DFT results

## lithium metatantalate (LiTaO3) (space group R3c), (01-12) cleavage through a layer of interstitial H, LiNbO3-type crystal split between planes 1.03 Å apart, H at 7.12 per nm² (2 per primitive cell of the plane), no net charge, one half ending in Li and the other in O
r²SCAN+rVV10 on r²SCAN geometries results
remark: not checked against measurements; may depend on the slab's thickness
W_sep(with H) − W_sep(pure) per H atom for rigid cleavage: -0.91 eV